Calculated properties

Calculations on TaRh2Au (P4/mmm) with r2SCAN meta-GGA yield a real relative permittivity (n² − k²) at 633 nm of 24 and an ε2 at 633 nm of 37.

With r2SCAN meta-GGA, we obtain for Mg2 Rh1 Zn1 (#63) a real relative permittivity (n² − k²) at 633 nm of -1.8 and an ε2 at 633 nm of 17.